Calculated properties

r2SCAN+D3(BJ) gives In4SSeTe4 in Cm a D(E) averaged from about 0.2 eV below to about 0.2 eV above E_F of 0.134 states/eV per atom.